Computed values

HSE06 run on hafnium tungstate (space group P-3m1, trigonal), (0001) facet, top layer O, then W, from the bulk band edges finished: ionization potential = 10.20 eV